[r2SCAN] CdZn2O3 (P63mc, hexagonal): lowest optical phonon at the zone centre (negative if imaginary) = 27.36 cm⁻¹
[MACE-MPA-0+D3(BJ) (machine-learned potential)] 2H-WSe2, ε_[0001] = -1.2%, uniaxial: lowest optical phonon at the zone centre (negative if imaginary) = 24.04 cm⁻¹
[MACE-MPA-0 (machine-learned potential)] Pb2CdS3 (P-3m1): lowest optical phonon at the zone centre (negative if imaginary) = 40.60 cm⁻¹
[MACE-MPA-0 (machine-learned potential)] PdNiGeSi (Pm, monoclinic): lowest optical phonon at the zone centre (negative if imaginary) = 98.26 cm⁻¹
[PBEsol] orthorhombic CaBr2, -2.4% equibiaxial strain in (100): lowest optical phonon at the zone centre (negative if imaginary) = 36.02 cm⁻¹
[rev-vdW-DF2] 4H hexagonal Ag: lowest optical phonon at the zone centre (negative if imaginary) = 51.21 cm⁻¹
[EAM (force field)] AlNi (R-3m, rhombohedral) (remark: doubtful: it relaxed to a cell whose proportions differ from the given one's by over 8%): lowest optical phonon at the zone centre (negative if imaginary) = 115.7 cm⁻¹
[PBE] NbSSe, two-dimensional structure: lowest optical phonon at the zone centre (negative if imaginary) = 153.4 cm⁻¹